LAK gives Pd2Sn3 (#164) a mean density of states in a window of roughly ±0.2 eV centred on EF of 0.455 states/eV per atom.
r²SCAN+D3(BJ)-ATM gives AgAl (#63) a mean density of states in a window of roughly ±0.2 eV centred on EF of 0.231 states/eV per atom.
MS2 predicts that Nb3Ir5 (#38) has a mean density of states in a window of roughly ±0.2 eV centred on EF of 0.632 states/eV per atom.
r2SCAN gives Pb2FeWO6 (#225) (in the unit cell of Ba2FeWO6) a mean density of states in a window of roughly ±0.2 eV centred on EF of 0.237 states/eV per atom, an electron spin polarization in an energy window around EF of -100 % and a maximum local spin moment of 3.807 Bohr magnetons.
OFR2 gives ordered In0.2Ga0.8As0.6Sb0.4 (#160) a mean density of states in a window of roughly ±0.2 eV centred on EF of 0.025 states/eV per atom.
PBEsol predicts that Ta2NbRuN4 (#25) has a mean density of states in a window of roughly ±0.2 eV centred on EF of 0.392 states/eV per atom.
rev-vdW-DF2 predicts that Mg6Bi2N (#225) has a mean density of states in a window of roughly ±0.2 eV centred on EF of 0.320 states/eV per atom.
HSE12s predicts that Hf2CuNi (#38) has a mean density of states in a window of roughly ±0.2 eV centred on EF of 0.739 states/eV per atom and a mean magnitude of the group velocity on the Fermi surface of 2.652 10⁵ m/s.
r2SCAN gives Sc2Te3 (scandium sesquitelluride) (#15) (under 6 GPa) a mean density of states in a window of roughly ±0.2 eV centred on EF of 0.056 states/eV per atom.
PBEsol predicts that Re3N (#187) has a mean density of states in a window of roughly ±0.2 eV centred on EF of 0.443 states/eV per atom and a mean magnitude of the group velocity on the Fermi surface of 5.993 10⁵ m/s.
LDA gives Ca2CuO3 (Immm) (on the lattice of Sr2CuO3) a mean density of states in a window of roughly ±0.2 eV centred on EF of 0.124 states/eV per atom.
PBEsol predicts that TaTiWMo (#216) has a mean density of states in a window of roughly ±0.2 eV centred on EF of 1.163 states/eV per atom, a mean magnitude of the group velocity on the Fermi surface of 5.238 10⁵ m/s, an isotropic shear modulus μ (Hill approximation) of 59.41 GPa, a VRH Young's modulus of 163.7 GPa, an elastic modulus C11 of 315.4 GPa and an elastic modulus C12 of 177.3 GPa.
HISS predicts that NiLuZn (#189) has a mean density of states in a window of roughly ±0.2 eV centred on EF of 0.582 states/eV per atom.
PBEsol predicts that Hf4FeNi (#123) (in the unit cell of Ti4FeNi) has a mean density of states in a window of roughly ±0.2 eV centred on EF of 0.809 states/eV per atom.
LDA gives 3R-niobium(IV) sulfide (#160) a mean density of states in a window of roughly ±0.2 eV centred on EF of 0.879 states/eV per atom and a mean magnitude of the group velocity on the Fermi surface of 2.561 10⁵ m/s.
PBEsol predicts that BaAu2GaGe (I-4m2) (-0.75% biaxial strain in the (110) plane) has a mean density of states in a window of roughly ±0.2 eV centred on EF of 0.461 states/eV per atom, a strain energy Es of 0.557 meV per atom and an average in-plane stress (tensile positive) of -0.534 GPa.
PBEsol gives ScNiCoIn (#216) (in the unit cell of ScIrCoIn) a mean density of states in a window of roughly ±0.2 eV centred on EF of 0.581 states/eV per atom, a mean magnitude of the group velocity on the Fermi surface of 3.787 10⁵ m/s, an electron spin polarization in an energy window around EF of 1.05 % and a maximum local spin moment of 0.851 Bohr magnetons.
LDA gives L12 PtNi3 (under biaxial strain of -2% in the (110) plane) a mean density of states in a window of roughly ±0.2 eV centred on EF of 1.795 states/eV per atom, a mean magnitude of the group velocity on the Fermi surface of 2.347 10⁵ m/s, an electron spin polarization in an energy window around EF of -39.65 % and a maximum local spin moment of 0.488 Bohr magnetons.
WC gives VCu2 (#71) a mean density of states in a window of roughly ±0.2 eV centred on EF of 0.668 states/eV per atom and a mean magnitude of the group velocity on the Fermi surface of 2.612 10⁵ m/s.
r²SCAN+SOC predicts that Ta4W3 (#191) has a mean density of states in a window of roughly ±0.2 eV centred on EF of 0.803 states/eV per atom.
optB86b-vdW gives Lu3NbN4 (#65) a mean density of states in a window of roughly ±0.2 eV centred on EF of 0.255 states/eV per atom.
HSE06 predicts that MoW2 (#67) has a mean density of states in a window of roughly ±0.2 eV centred on EF of 0.345 states/eV per atom.
r²SCAN+SOC predicts that AuZn (P213) (remark: doubtful: the k-mesh, or the interpolation on it, may be too coarse) has a mean density of states in a window of roughly ±0.2 eV centred on EF of 0.234 states/eV per atom.
r²SCAN+rVV10 predicts that TiNi5 (#65) has a mean density of states in a window of roughly ±0.2 eV centred on EF of 1.018 states/eV per atom.